We ran r²SCAN+rVV10 on AlEt3 adsorbed on bare MgO(100) (associative (non-dissociative) adsorption at 0.71 nm⁻²) and found that its minimum Al-O distance between adsorbate Al and surface O is 1.87 Å and its largest change in d(Al–C) from the free to the adsorbed molecule is 0.064 Å.